DFT results

formula, symmetry, method, result
ZrRuAs, Pnma, r²SCAN, "electrons per atom (filled shells, As 4p) 3.5; band centre from the Fermi level (filled shells, As 4p) -4.83 eV"
AuAsTe2, P2, r²SCAN+rVV10, mean Bader charge (Au) -0.20 e; mean Bader charge (As) 0.19 e; mean Bader charge (Te) 0.01 e